When KTl₂TaO₄ in Cm, No. 8 ((001) in-plane biaxial strain of -1%) is calculated with DD-RSH-CAM, the calculated smallest direct gap is 4.939 eV.

We ran PBEsol on Cu₃AgCl₄ in I4̄2m, No. 121 ((001) in-plane biaxial strain of -0.8%) and found that its calculated smallest direct gap is 0.391 eV.

We ran HISS on Hg₃S₂Se in P6₃mc, No. 186 and found that its calculated smallest direct gap is 0.451 eV.

When MoN₂ in P6̄m2, No. 187 is calculated with MS2, the calculated smallest direct gap is 1.210 eV.

When Ga₂SiS in I4̄2d, No. 122 is calculated with HSE06, the calculated smallest direct gap is 2.184 eV, the arithmetic mean of the Voigt and Reuss shear moduli is 40.21 GPa, the VRH-averaged elastic modulus E is 100.7 GPa, the elastic stiffness constant C11 is 103.0 GPa, the elastic stiffness constant C12 is 53.39 GPa and the elastic stiffness constant C13 is 47.13 GPa.

When zinc-blende BeS is calculated with GW (G₀W₀@r²SCAN), the calculated smallest direct gap is 7.509 eV.

When CsRbHCl in R3m, No. 160 ((0001) in-plane biaxial strain of +1.6%) is calculated with LDA (VWN), the calculated smallest direct gap is 3.157 eV.

We ran PBE0 on ordered Mg₀.₈Zn₀.₂S₀.₂Se₀.₈ in R3m, No. 160 and found that its calculated smallest direct gap is 3.736 eV.

When TiGeO4 in Cmmm (at 10 GPa) is calculated with PBEsol, the calculated smallest direct gap is 1.280 eV.

When InScAl₃Sb₅ in Imm2, No. 44 is calculated with HSE06, the calculated smallest direct gap is 1.403 eV.

When Ba₂InO₃F in P4/nmm, No. 129 (+2% equibiaxial strain in (001), other strain components zero) is calculated with HSE06, the calculated smallest direct gap is 4.103 eV.

When LiNa2CuO2 in I4/mmm is calculated with HSE06, the calculated smallest direct gap is 3.526 eV.

When KMg₄SbBi₂ in P4/mmm, No. 123 ([001] axis strained uniaxially by +0.8%) is calculated with PBEsol, the calculated smallest direct gap is 0.659 eV.

We ran LDA on ordered CdS₀.₂₅Se₀.₇₅ in P4̄m2, No. 115 and found that its calculated smallest direct gap is 0.417 eV.

We ran HSE06 on NaAgHgSiTe4 in I-4 and found that its calculated smallest direct gap is 1.498 eV.

We ran AK13 on monoclinic WO3 in P21/c (-3% uniaxial strain along [100], other dimensions held) and found that its calculated smallest direct gap is 2.456 eV. Experimentally, unstrained WO3 (P21/c) has a smallest direct gap of 3.5 eV (direct optical gap, photoelectrochemical).

When Hf2ZrSSe5 in P3m1 is calculated with HSE06+D3(BJ), the calculated smallest direct gap is 1.776 eV and the harmonic average of the effective mass of holes over crystal directions is 0.299 mₑ.

We ran evGW@r²SCAN on ordered Cd₀.₅Hg₀.₅S in Pmc2₁, No. 26 and found that its calculated smallest direct gap is 1.081 eV.

When ordered Sc₀.₅Ga₀.₅N in R3̄m, No. 166 is calculated with HSE06, the calculated smallest direct gap is 4.152 eV.

We ran HSE06 on LiCuAl2Se4 in I-4 and found that its calculated smallest direct gap is 3.000 eV.

When ordered Sr₀.₈Ba₀.₂S in I4/mmm, No. 139 (lattice parameters set to Sr₄PbS₅ values) is calculated with r²SCAN+SOC, the calculated smallest direct gap is 2.586 eV.

When LaTe₂ in C2/m, No. 12 is calculated with HSE06, the calculated smallest direct gap is 1.458 eV.

We ran HSE06+D3(BJ) on Sc₃AsSe₃Te₃ in R3m, No. 160 and found that its calculated smallest direct gap is 1.321 eV.

We ran DD-RSH-CAM on SrCu₂S₂ in P3̄m1, No. 164 and found that its calculated smallest direct gap is 2.766 eV.

When Pb3Sn2S3Se2 in R3m is calculated with revPBE0+SOC, the calculated smallest direct gap is 1.308 eV.

When ordered MgS₀.₅Te₀.₅ in R3m, No. 160 is calculated with SCAN+rVV10, the calculated smallest direct gap is 2.001 eV.

We ran WC on Ba₂CaZn₃O₃S₃ in R3, No. 146 (-4.5% equibiaxial strain in (0001), other strain components zero) and found that its calculated smallest direct gap is 2.760 eV.

We ran HISS on Be4Te3Se in Amm2 and found that its calculated smallest direct gap is 3.024 eV.

We ran GAM on chalcopyrite AgInS₂ in I4̄2d, No. 122 ((001) in-plane biaxial strain of -3%) and found that its calculated smallest direct gap is 0.966 eV. As measured, unstrained AgInS2 (chalcopyrite, I-42d) has a band gap of 1.9 eV.

When Li3VTe4 in P-43m is calculated with LMBJ, the calculated smallest direct gap is 1.598 eV.

We ran HISS on BaAg₂TiF₈ in P2/m, No. 10 and found that its calculated smallest direct gap is 4.547 eV.

When rock-salt MgSe ([111] axis strained uniaxially by -3%) is calculated with HSE06, the calculated smallest direct gap is 3.453 eV, the strain energy Es is 6.657 meV per atom and the axial stress under uniaxial loading (tensile positive) is -3.430 GPa. When unstrained MgSe (zincblende, F-43m) is measured, the band gap is 4.0 eV.